Simulation summary

[PBEsol at r2SCAN's lattice] diamond cubic Si, Si self-interstitial, charge state -1, C_2v symmetry: d_min(Si–Si) at the defect (cell of 64 lattice sites, single k-point) = 2.282 Å